Calculated properties

VS₂ (vanadium(IV) sulfide), 2D slab
functional: r²SCAN
density of states within about 0.2 eV of the Fermi energy: 0.740 states/eV per atom

InSbPAs (#25), in the InGaPAs lattice
functional: r²SCAN+D3(BJ)
density of states within about 0.2 eV of the Fermi energy: 0.441 states/eV per atom
mean Fermi speed: 5.504 10⁵ m/s